* m-zirconium oxide, F–Ga defect pair (F_O–Ga_Zr), ground-state configuration in each charge state: HSE (remark: it may have changed its form; not checked against measurements) formation enthalpy change of the defect in charge state -2 with -2% equibiaxial strain in the (001) plane, Fermi energy at the valence-band edge 294 meV
* reaction 2 Co(iPr-amd)2(g) + SiHCl3(g) + H2(g) → Co2Si(s) + 3 HiPr-amd(g) + CH3CH(CH3)NCCH2(g) + CH3CN(g) + 1/2 C2H4(g) + 3 HCl(g), HiPr-amd: N,N'-diisopropylacetamidine, iPr-amd: N,N'-diisopropylacetamidinate: r²SCAN+rVV10//rev-vdW-DF2 (remark: this method missed its lab check, putting depositions too far uphill) E_elec(products) − E_elec(reactants) 3.00 eV, ΔG_rxn (200 °C, each gas at 1 bar) -1.05 eV, ΔG_rxn (300 °C, each gas at 1 bar) -1.83 eV, ΔG_rxn (400 °C, each gas at 1 bar) -2.62 eV